{"compound": "Mo(110) with half a monolayer of O adsorbed at three-fold hollows in a (2×1) pattern", "system": "Ru atom (in C8H10O2Ru; bonded to 6 C, and to O and 2 Mo of the surface) of reacted tricarbonyl(2,3-dimethylbutadiene)ruthenium (split into C8H10O2Ru (on Mo and O) and CO (on Mo)), adsorbed at an areal density of 0.89/nm²", "method": "r²SCAN+rVV10", "remark": "other products may be lower", "shortest Ru–C bond length [angstrom]": 1.86, "distance from Ru to its farthest bonded C neighbor [angstrom]": 2.39, "Ru–O bond length to the surface [angstrom]": 2.16, "shortest Ru–Mo bond length to the surface [angstrom]": 2.66, "max. Ru-Mo bond length (adsorbate-substrate) [angstrom]": 3.16, "vertical offset Δz from the highest non-H atom of the pre-adsorption surface [angstrom]": 1.4}